DFT results

Within DFT (r2SCAN), monoclinic LaRh4O8 (C2/m) is found to have a magnetic moment per atom of 0.08 μB per atom.